Calculated properties

Nb4N3 (I4/mmm), dissolved Zn, rich limits set by the pure elements or spontaneous vacancies, ignoring other compounds / optB86b-vdW on r2SCAN geometries (remark: the same calculation in r2SCAN missed its lab check) / activation energy for Nb-vacancy-mediated diffusion at equilibrium under Nb-rich conditions, referenced to the most stable site: 5.28 eV / equilibrium activation energy Q for diffusion via Nb vacancies in the N-rich limit, measured from its lowest-energy site: 3.27 eV
Nb2N (P-31m), dissolved Mn, rich limits set by the pure elements or spontaneous vacancies, ignoring other compounds / DFT (r2SCAN) (remark: this method missed its lab check) / activation energy for Nb-vacancy-mediated diffusion at equilibrium under Nb-rich conditions, referenced to the most stable site: 5.77 eV / equilibrium activation energy Q for diffusion via Nb vacancies in the N-rich limit, measured from its lowest-energy site: 4.19 eV